Calculated properties

intermetallic TiPd₃Al₂ [P4/mmm] was studied in r2SCAN meta-GGA, where its magnetic moment equals 0.0 μB/atom.